First-principles data

At the MS-B86bl level, AgBi₃O₆ (P2/m) shows a theoretical lowest direct band-gap energy E_dir of 0.905 eV.